TiS2 [P-3m1] by SCAN => calculated bandgap energy 0.00 eV; vs observed: optical gap = 0.7 eV (C6 (CdI2 type), 298 K, near-stoichiometric, slightly Ti-rich)